Calculated properties

Crystal; Case; Method; Remark; Bader charge on O in the ground state [e]; Bader atomic charge q(O) in the core-hole final state, hole charge counted [e]; Adsorbate's uptake of Bader electrons in response to core ionisation (overstates the charge transfer)
amorphous HfO2 with a surface fluorine density of 6.7 nm⁻²; O atom (bonded to C, and to Hf of the surface) of intact adsorbed Mo(CO)6, adsorbed at a surface density of 0.84 × 10¹⁴ per cm²; r2SCAN on r2SCAN+rVV10 geometries; "one small patch, and a learned potential made the glass; the surface is metastable, as it has a lower form"; -1.20; -0.73; 0.08